Calculated properties

compound & space group & case & method & surface formation energy [J/m²] \\
\hline
GaAl2P3 & P3m1 & (11-22) surface & DFT-r2SCAN & 1.20 \\